Calculated properties

[r2SCAN+rVV10] α-cristobalite SiO2(101) with a single-silanol density of 4.9 nm⁻², reaction O-ZnMe* + NH3 → O-Zn(NH2)* + CH4 (co-reactant's ligand exchange; following O-H* + ZnMe2 → O-ZnMe* + CH4; the grafted Zn is bonded to one O of the surface), 1.63 nm² supercell (remark: this method missed its lab check on barriers): E(TS) − E(adsorbed reactants) = 1.00 eV, E(TS) − E(separated reactants) = 0.03 eV, reverse barrier from an intermediate = 1.38 eV, overall ΔE‡ including the desorption step (greatest rise from any state to any that follows it) = 1.04 eV
[RPBE//r2SCAN+rVV10] Ge(111), with one H on each top Ge atom, etch step (*Ge)GeF3 + F(g) → *Ge• + GeF4(g) (F• breaking the last Ge-Ge back bond), 1.25 nm² cell (remark: r2SCAN+rVV10 missed its lab check on barriers; a barrierless path may exist; a lower path may exist; any barrier to the etchant's arrival is left out; its electronic state is in doubt; no saddle was found; semilocal DFT tends to lower or remove radicals' barriers): barrier height measured from the initial state of the reaction path = 0.05 eV